Formula & Space group & System & Functional & Remark & Result \\
\hline
ScTiPd$_{3}$Au$_{4}$ & Cm, monoclinic & - & r2SCAN & - & ρ 13.50 g/cm³; mean nearest-neighbor separation 2.768 angstrom; unit-cell edge length a 9.201 angstrom; b-axis length 4.000 angstrom; unit cell dimension c 8.552 angstrom; conventional-cell β 110.3 ° \\
Sn$_{4}$Ge$_{4}$SSe$_{7}$ & Pm, monoclinic & neutral sulfur antisite on the selenium site (site 5 of 5), 32-atom host supercell & HSE06 & - & calculated widest gap in the density of states around E$_{F}$ 1.072 eV; calculated HOMO-LUMO gap 1.072 eV \\
Na$_{4}$TlI$_{5}$ (1 0 0) surface & Immm, orthorhombic & d$_{slab}$ = 9.1 Å & PBEsol & - & calculated direct gap E$_{g}$,dir 2.907 eV \\
LaYSbO$_{2}$ (1 0 0) surface & I4mm, tetragonal & d$_{slab}$ = 9.8 Å & r2SCAN & - & average DOS within approximately ±0.2 eV of the Fermi level 0.183 states/eV per atom \\
ScRhSi3 & Cmmm & Pt substituting for Rh, 25% Pt & TM & - & average DOS within approximately ±0.4 eV of the Fermi level 0.389 states/eV per atom \\
2H-WTe$_{2}$ & - & selenium-on-tungsten substitution, doped with 12.5% selenium & r2SCAN+rVV10 & - & unit-cell edge length a 3.546 angstrom; unit cell dimension c 14.94 angstrom; average of the 6 shortest interatomic distances from the doping site 2.951 angstrom; ΔV/V (per-atom volumes) 6.069 % \\
β-PtO$_{2}$ (1 0 0) surface & Pnnm, orthorhombic & d$_{slab}$ = 8.9 Å & HISS & - & ionisation energy 8.0 eV \\
CsFeMo2O8 & P-3 & neutral O vacancy (4-fold site), 36-atom cell & AM05 & not the ground state; doubtful & net spin magnetic moment per cell 15 μ_B \\